Y$_2$BiSb (space group P4/mmm) by AM05 (remark: doubtful: it includes the strain energy of another functional's geometry) → energy of mixing from YBi and YSb in the Fm-3m structure 4.900 meV/atom